crystal; symmetry; system; functional; remark; result; expt.
chalcopyrite copper aluminum sulfide; -; -2% isotropic strain within the (110) plane; r2SCAN; -; "optical absorption threshold at 10 per micron 3.437 eV; reflectance at 589 nm 20.77 %; n(589 nm) 2.675; 589 nm extinction coefficient 0.000; n(193 nm) 2.630; 193 nm extinction coefficient 1.016"; unstrained CuAlS2 (chalcopyrite, I-42d): refractive index = 2.4
monoclinic PbLaAgSe3; P21/m; -; vdW-DF2; -; "optical absorption threshold at 10 per micron 2.084 eV; reflectance at 589 nm 40.08 %; n(589 nm) 4.388; 589 nm extinction coefficient 0.510; n(193 nm) 1.358; 193 nm extinction coefficient 1.747"; -
cubic Sr2HfPtO6; Fm-3m; under 2.5 GPa; DD-RSH-CAM; -; "optical absorption threshold at 10 per micron 6.207 eV; reflectance at 589 nm 11.61 %; n(589 nm) 2.034; 589 nm extinction coefficient 0.000; n(193 nm) 2.536; 193 nm extinction coefficient 0.239"; -
MgTe; F-43m; -; TASK; -; "optical absorption threshold at 10 per micron 5.482 eV; reflectance at 589 nm 12.02 %; n(589 nm) 2.062; 589 nm extinction coefficient 0.000; n(193 nm) 3.288; 193 nm extinction coefficient 2.167"; -
monoclinic Sr2SnF8; C2/m; -; r2SCAN; -; "optical absorption threshold at 10 per micron 7.285 eV; reflectance at 589 nm 3.433 %; n(589 nm) 1.455; 589 nm extinction coefficient 0.000; n(193 nm) 1.593; 193 nm extinction coefficient 0.056"; -
LaCu2BiO2Se2; Cmm2; on the lattice of LaCu2BiO2Te2; PBEsol; -; "optical absorption threshold at 10 per micron 1.317 eV; reflectance at 589 nm 35.74 %; n(589 nm) 3.453; 589 nm extinction coefficient 1.290; n(193 nm) 1.734; 193 nm extinction coefficient 1.894"; -
anatase (titania); -; uniaxial strain ∥ [100]: -0.5%; LAK; -; "optical absorption threshold at 10 per micron 3.350 eV; reflectance at 589 nm 19.70 %; n(589 nm) 2.596; 589 nm extinction coefficient 0.000; n(193 nm) 1.956; 193 nm extinction coefficient 1.000"; unstrained TiO2 (anatase, I41/amd): refractive index = 2.52 (mean index)
CuPt-type InGaAs2; -; -; r2SCAN; -; "optical absorption threshold at 10 per micron 1.821 eV; reflectance at 589 nm 40.32 %; n(589 nm) 4.188; 589 nm extinction coefficient 1.074; n(193 nm) 1.222; 193 nm extinction coefficient 2.562"; -
orthorhombic BaZn2Si2O7; Cmcm; shear strain of +4.5% between the [100] and [001] directions; r2SCAN; -; "optical absorption threshold at 10 per micron 5.781 eV; reflectance at 589 nm 6.951 %; n(589 nm) 1.716; 589 nm extinction coefficient 0.000; n(193 nm) 1.941; 193 nm extinction coefficient 0.250"; -
Ga2Al2NAs3; P-4m2; +1.5% biaxial strain in the (001) plane; HSE06; -; "optical absorption threshold at 10 per micron 2.135 eV; reflectance at 589 nm 31.62 %; n(589 nm) 3.515; 589 nm extinction coefficient 0.420; n(193 nm) 1.917; 193 nm extinction coefficient 2.903"; -
CsClF6; R-3m; -; SCAN0; -; "optical absorption threshold at 10 per micron 5.490 eV; reflectance at 589 nm 6.662 %; n(589 nm) 1.696; 589 nm extinction coefficient 0.000; n(193 nm) 0.449; 193 nm extinction coefficient 0.180"; -
monoclinic gallium(II) bromide; C2/m; under 6 GPa; DD-PBE0; -; "optical absorption threshold at 10 per micron 4.291 eV; reflectance at 589 nm 14.22 %; n(589 nm) 2.211; 589 nm extinction coefficient 0.000; n(193 nm) 2.303; 193 nm extinction coefficient 1.106"; -
rhombohedral AuRhO2; R-3m; shear strain of +5.4% between the [1-100] and [0001] directions; r2SCAN; -; "optical absorption threshold at 10 per micron 1.537 eV; reflectance at 589 nm 41.43 %; n(589 nm) 3.584; 589 nm extinction coefficient 1.861; n(193 nm) 1.837"; -
orthorhombic In4GaP3As2; Imm2; -; revTPSS; -; "optical absorption threshold at 10 per micron 1.888 eV; reflectance at 589 nm 39.64 %; n(589 nm) 4.245; 589 nm extinction coefficient 0.788; n(193 nm) 1.166; 193 nm extinction coefficient 2.498"; -
cubic tetrabromosilane; I-43m; -; r2SCAN+D4; -; "optical absorption threshold at 10 per micron 5.387 eV; reflectance at 589 nm 7.619 %; n(589 nm) 1.762; 589 nm extinction coefficient 0.000; n(193 nm) 2.224; 193 nm extinction coefficient 0.584"; -
monoclinic Mg2HgZnS4; Cm; -1.5% isotropic strain within the (010) plane; HSE06; -; "optical absorption threshold at 10 per micron 3.504 eV; reflectance at 589 nm 15.65 %; n(589 nm) 2.309; 589 nm extinction coefficient 0.000; n(193 nm) 2.783; 193 nm extinction coefficient 0.826"; -
orthorhombic SnZrO3; Amm2; -; TASK; -; "optical absorption threshold at 10 per micron 4.351 eV; reflectance at 589 nm 14.94 %; n(589 nm) 2.260; 589 nm extinction coefficient 0.000; n(193 nm) 2.908; 193 nm extinction coefficient 1.191"; -
KAgC2; P42/mmc; -; r2SCAN; -; "optical absorption threshold at 10 per micron 3.205 eV; reflectance at 589 nm 12.13 %; n(589 nm) 2.069; 589 nm extinction coefficient 0.000; n(193 nm) 1.532; 193 nm extinction coefficient 0.594"; -
SrPbHf2O6; Pmma; Pmma order with 67% unlike pairs; OFR2; doubtful; optical absorption threshold at 10 per micron 4.162 eV; -
AuBi2S3F; P21/m; on the lattice of AgBi2S3F; r2SCAN; -; "optical absorption threshold at 10 per micron 1.441 eV; reflectance at 589 nm 44.78 %; n(589 nm) 4.144; 589 nm extinction coefficient 1.886; n(193 nm) 1.323; 193 nm extinction coefficient 2.047"; -
InWN3; Pmc21; +1% biaxial strain in the (001) plane; HSE06; -; "optical absorption threshold at 10 per micron 2.533 eV; reflectance at 589 nm 35.41 %; n(589 nm) 3.934; 589 nm extinction coefficient 0.141; n(193 nm) 2.111; 193 nm extinction coefficient 1.734"; -
BeO; P42/mnm; -; DD-RSH-CAM; -; "optical absorption threshold at 10 per micron 11.87 eV; reflectance at 589 nm 4.864 %; n(589 nm) 1.566; 589 nm extinction coefficient 0.000; n(193 nm) 1.626; 193 nm extinction coefficient 0.000"; BeO (hexagonal, P63mc): refractive index = 1.719 (293 K)
monoclinic InAl4BAs6; Cm; -; r2SCAN+rVV10; -; "optical absorption threshold at 10 per micron 2.541 eV; reflectance at 589 nm 31.80 %; n(589 nm) 3.577; 589 nm extinction coefficient 0.174; n(193 nm) 1.356; 193 nm extinction coefficient 2.756"; -
thortveitite-type magnesium pyroarsenate; -; uniaxial strain ∥ [010]: +2%; PBEsol0; -; "optical absorption threshold at 10 per micron 7.115 eV; reflectance at 589 nm 6.268 %; n(589 nm) 1.668; 589 nm extinction coefficient 0.000; n(193 nm) 1.912; 193 nm extinction coefficient 0.043"; -